We ran r2SCAN+U+rVV10 on TlBaMnCl$_{5}$ (#15) and found that its shortest Mn–Cl bond length is 2.37 Å, its shortest Ba–Cl bond length is 2.95 Å and its shortest Tl–Cl bond length is 2.99 Å.

We ran r²SCAN on Ti$_{4}$Mn$_{3}$Co (#123) and found that its unscreened Drude plasma frequency ħω_p is 3.70 eV, its lowest of the three principal unscreened plasma energies is 2.77 eV, its energy of the lowest plasmon mode is 10.15 eV, its solar-weighted absorptance of an optically thick sample is 43 %, its luminous transmittance of a 10 nm thick film is 18 % and its hyperbolic spectral bandwidth Δ(ħω) is 0.00 eV.

When LiH$_{2}$C$_{5}$O$_{4}$ (#2) is calculated with r²SCAN, the C44 is 24.6 GPa, the C55 is 16.3 GPa, the C66 is 11.6 GPa, the C14 is -0.3 GPa, the C15 is -7.4 GPa and the C16 is 0.0 GPa.

When Sr$_{2}$PtAuP$_{2}$ (#187) is calculated with r²SCAN, the Fermi-level DOS projected onto Sr 4d orbitals (per eV per Sr atom) is 0.091, the Fermi-level DOS projected onto Pt 5d orbitals (per eV per Pt atom) is 0.25, the Fermi-level DOS projected onto Au 5d orbitals (per eV per Au atom) is 0.075 and the Fermi-level DOS projected onto P 3p orbitals (per eV per P atom) is 0.24.